First-principles data

r2SCAN+rVV10 run on adsorbate-free W(110), band of the antisymmetric N-C stretch of CH3 bonded to N (mixed with the rock of CH3 bonded to N; the lower in wavenumber of 2 such; one mode per cell) at the reacting site after the step SiMe3(NMe2) → SiMe3* + NMe2*, 1.1 nm² supercell (remark: the product may have lower forms) finished: mean length of the stretching bonds = 1.473 Å, Cartesian force constant between the bond's two atoms (along the bond) = 17.1 eV/Å², share of the named motion in the band = 49 %
PBEsol ΔSCF on r2SCAN+rVV10 geometries run on bare NiAl(110), Cl atom (bonded to Nb) of intact adsorbed NbCl5, coverage 1.08 per nm² (remark: its lab check passed, but had no case like this; a charge-transfer final state, so the main line may lie higher) finished: core-level Cl 2p3/2 binding energy (from the Fermi level, calibrated to one measured line) = 197.64 eV
HSE06 on r2SCAN geometries run on amorphous oxide with a metal composition of In:Ga:Zn = 1:3:6, Zn atom (bonded to 4 O; 2.39 Å from the defect) at interstitial H (charge +1; as a hydroxyl; nearest metals Zn at 2.4 Å, Zn at 2.4 Å, Zn at 2.6 Å, Ga at 2.8 Å and Zn at 2.8 Å) (remark: such values missed their lab check; a learned potential made the glass; includes a lasting rearrangement of the glass) finished: quadrupole coupling C_Q of ⁶⁷Zn = -29.5 MHz
r2SCAN run on amorphous In-Zn oxide (In:Zn = 5:1), Zn atom (bonded to 4 O; 2.39 Å from the defect) (the lower in shift of 2 such) at interstitial H (charge -1; as a hydroxyl; nearest metals Zn at 2.4 Å, Zn at 2.4 Å, Zn at 2.5 Å, In at 2.5 Å and In at 3.1 Å) (remark: not checked against measurements; a learned potential made the glass; metals trap two of the electrons, and in HSE06 such forms are almost never as stable as charge +1; includes a lasting rearrangement of the glass; without the cell's charged background, about 0.2 eV higher per unit of positive charge; with the core hole its sign may differ) finished: initial-state Zn 1s binding-energy shift (relative to its element's mean in the defect-free film) = -0.11 eV, initial-state Zn 1s binding-energy shift (relative to the same atom without the defect) = -0.03 eV
rev-vdW-DF2 run on CH3CH2O on Ru(0001) with 5.9 preadsorbed Cl atoms per nm², 1.02 nm² surface supercell (remark: this method missed its lab check on clean surfaces) finished: formation energy (against CH4(g), H2O(g) and H2(g)) = 1.15 eV, change in adsorption energy from the clean surface (positive if weaker) = 0.44 eV
r2SCAN+rVV10//rev-vdW-DF2 run on reaction TaCp(CO)4(g) + 2 SiH4(g) → TaSi2(s) + 5/2 C2H4(g) + 4 CO(g) + 3/2 H2(g) (remark: this method missed its lab check, putting depositions too far uphill) finished: electronic reaction energy = 2.20 eV, reaction free energy with each gas at 1 bar (200 °C) = -1.20 eV, reaction free energy with each gas at 1 bar (300 °C) = -1.91 eV, reaction free energy with each gas at 1 bar (400 °C) = -2.61 eV
rev-vdW-DF2 run on PtCl2(CO)2(ads) → PtCl(CO)2(ads) + Cl(ads) on Si-terminated PtSi(011), axes b < a < c, at an Pt precoverage of 17.7 nm⁻², 1.58 nm² surface supercell (remark: this method missed its lab check on clean surfaces' barriers; the surface itself rearranges) finished: energy of the transition state relative to the gas-phase reactant = -2.50 eV
ωB97X-D3(BJ) run on gas-phase formation of Al(CH3CH2O)(CH3)Cl and CH4 from Al(CH3)2Cl and CH3CH2OH by protonolysis finished: Al-C distance (reacting bond in the first reactant) = 1.94 Å, Al-C Mayer bond order (reacting bond in the first reactant) = 1.10, Hirshfeld charge on the Al in the first reactant = 0.58 e, H-O distance (reacting bond in the second reactant) = 0.96 Å, H-O Mayer bond order (reacting bond in the second reactant) = 0.98
r2SCAN run on SiGe (F-43m) with O on 1.56% of the Si sites (3.7×10²⁰ cm⁻³), ordered alloy, periodic array of neutral dopants, at the undoped r2SCAN lattice, site symmetry 3m, no spin-orbit coupling (remark: not checked against measurements; another form is close in energy, and other methods may prefer it) finished: energy of the conduction valley at L relative to the band edge (undoped host) = 0.421 eV, change on doping in the energy of the conduction valley at L relative to the band edge = -0.038 eV
ωB97M-V/SMD//B3LYP-D4 run on fourth transition state in the aqueous cleavage of the Ti-O bond of Ti(OH)3-OTi(OH)3 (a cluster model of TiO2) by HO2⁻ (keeping its O-O bond), 3 further explicit waters, etchant at 1 mol/L, a path on which the metal first binds the new group; at this point: Ti-O breaks finished: Ti-O Wiberg bond order (bond to the leaving group) = 0.10, intrinsic atomic orbital charge on the central Ti = 1.47 e, intrinsic atomic orbital charge on the leaving O = -0.71 e
PBEsol on HSE06 geometries run on monoclinic ZrO2 (No. 14), N-F pair (N_O–F_O), charge -1, spin 1/2, on the O site with 4 Zr at a mean 2.21 Å and the O site with 3 Zr at a mean 2.09 Å, about C1 symmetry, nucleus: Zr with 7 O at 2.05 to 2.30 Å, 3.3 Å from the atom with the most spin (remark: not checked against measurements) finished: quadrupole coupling eQVzz/h of ⁹¹Zr = -20.4 MHz
LDA run on ZnS (wurtzite), Mg content 16.7% of cation sites, fully relaxed, single Zn40Mg8S48 SQS, single domain (remark: not checked against measurements) finished: piezoelectric constant e33 = 0.29 C/m², piezoelectric constant e31 = -0.20 C/m², piezoelectric constant e15 = -0.14 C/m², piezoelectric constant e31,f of a clamped film = -0.30 C/m²
r2SCAN on r2SCAN+rVV10 geometries run on SiO2(101) (α-cristobalite, single SiOH: 4.9 nm⁻²), surface O atom (bonded to H and Si, and to Hf of the adsorbate; level with the adsorbate-free surface's top heavy atom) beside the adsorbed product of the step O-HfCl3* + AcOH → O-HfCl2(OAc)* + HCl (earlier: HfCl4 binds at O-H and loses Cl as HCl), coverage = 0.61/nm2 (remark: the product may have lower forms) finished: Bader charge of O (ground state) = -1.49 e, Bader charge of O (with the core hole, counting its charge) = -0.93 e
HSE06 run on monoclinic As2Se3 (P21/c), Rh on As's site, on the 4e site with 3 Se neighbours at a mean 2.42 Å, with the pure elements as reservoirs (remark: a hybrid suits this metal reservoir poorly; not checked against measurements) finished: formation energy with Fermi level at valence band top (charge -4) = 7.24 eV
HISS run on O vacancy near the interface of amorphous HfO2 on monolayer MoS2, 2.2 Å from interface 2 in a-HfO2, coordinated by 3 Hf (remark: one site in one model; shallow levels aren't counted; a lower structure may be missing) finished: stable charge across the gap of monolayer MoS2 = 2 e
r2SCAN run on amorphous Ga-Zn-O with Ga:Zn = 2:1, Ga atom (neighbours O at 1.88, 1.92, 1.99 and 2.00 Å; nearest metal Ga at 2.91 Å; 1.65 Å from the defect) with the most spin in its sphere at an O vacancy (charge +1; the missing O was bonded to 2 Ga and 1 Zn; nearest metals Ga at 1.6 Å, Zn at 1.8 Å, Ga at 3.1 Å, Zn at 3.3 Å and Ga at 3.5 Å) (remark: a learned potential made the glass; this form is never the stable one in HSE06) finished: net s spin on the atom (in its PAW sphere) = 0.114 electrons, net p spin on the atom (in its PAW sphere) = 0.082 electrons, net d spin on the atom (in its PAW sphere) = 0.007 electrons
PBEsol run on adsorbed Co monomer on C-modified Rh(111) (¼ ML C) (remark: the added element's arrangement is assumed) finished: distance to the nearest C atom (at the easiest hop's saddle) = 1.73 Å, height above the clean surface's outermost atom (at the easiest hop's saddle) = 1.09 Å, Bader charge (at the easiest hop's saddle) = 0.50 e, magnitude of its Hirshfeld spin moment (at the easiest hop's saddle) = 1.41 μB
LC-ωPBE-D3(BJ)/SMD//B3LYP-D4 run on cleavage of the W–O bond by HF in water for the WO2(OH)-OWO2OH cluster model of WO3, plus 6 explicit H2O, etchant conc. 1 M, route beginning with attachment of the incoming group to the metal (remark: this method missed its lab check; the change with temperature is unreliable; the metal has fewer neighbors than in many solids, so may react far more easily than its film; the metal may hold too few waters; ωB97M-V's barriers on metals are below measured ones; forms with a further bridge, which can be much lower, were left out) finished: log10 of the Eyring rate per bond in s⁻¹ (80 °C, 1 mol/L of etchant) = 3.6
HSE06 on r2SCAN geometries run on amorphous oxide with a metal composition of In:Ga:Zn = 3:1:2, H atom (neighbours In at 1.79 Å (which has 4 O), In at 2.10 Å (5 O); nearest O at 2.51 and 2.58 Å) at an O vacancy holding two H (charge 0; as two H on metals; the missing O was bonded to 4 In; nearest metals In at 2.1 Å, In at 2.2 Å, In at 2.5 Å, In at 2.5 Å and Ga at 3.6 Å) (remark: such values missed their lab check, which had only other elements; a learned potential made the glass) finished: quadrupole coupling C_Q of ²H = 0.054 MHz, field-gradient asymmetry η = 0.29
r2SCAN+rVV10 run on AlN with dual cation substitution by Be (8.33%) and Hf (8.33%) in the layered-hexagonal (h-BN-type) phase, layers held planar, relaxed lattice parameters and positions (zero stress), one Al40Be4Hf4N48 SQS, no configurational averaging finished: effective coordination number of Al = 4.5, mean bond length of Al = 1.940 Å, effective coordination number of Be = 3.6, mean bond length of Be = 1.861 Å, effective coordination number of Hf = 4.7, mean bond length of Hf = 2.056 Å
HSE06 run on interstitial hydrogen in amorphous SnO2, 156-atom supercell, sample 5 (remark: a learned potential made the glass; the activation energy is too high, to judge by measurements on In-Ga-Zn oxides) finished: long-range migration barrier from the deepest site (charge +1) = 1.13 eV
r2SCAN+rVV10//rev-vdW-DF2 run on HI on Mo(110) with 5.3 preadsorbed I atoms per nm², 1.12 nm² surface supercell (remark: the same calculation in rev-vdW-DF2 missed its lab check on clean surfaces; an adsorbed state may be short-lived) finished: change in adsorption energy from the clean surface (positive if weaker) = 0.36 eV
LAK on r2SCAN geometries run on amorphous oxide with a metal composition of In:Ga:Zn = 2:3:1, O atom (bonded to 2 Ga and 2 Zn; to 1 In, 2 Ga and 1 Zn without the defect; 1.84 Å from the defect) at an O vacancy with one H 3.9 Å away (charge -1; as H on metal; the missing O was bonded to 1 In, 2 Ga and 1 Zn; the metals nearest to the vacant site are Zn at 1.5 Å, Ga at 1.8 Å, Ga at 2.1 Å, Zn at 2.6 Å and In at 3.6 Å) (remark: such values missed their lab check; a learned potential made the glass; metals trap two of the electrons, and in HSE06 such forms are almost never as stable as charge +1) finished: quadrupole coupling C_Q of ¹⁷O = 2.58 MHz
DD-PBE0 on HSE06 geometries run on HfZrO4 (Pc), La on Hf's site next to Y on Hf's site, polar orthorhombic phase, Hf and Zr in alternate (001) planes, charge -1, spin 1/2, about C1 symmetry, nucleus: Zr with 7 O at 2.04 to 2.30 Å, 4.04 Å from the atom with the most spin (remark: this charge is never the stable one; the isotropic part lacks core polarization) finished: axial ⁹¹Zr hyperfine coupling b (A∥ = a + 2b) = -5.42 MHz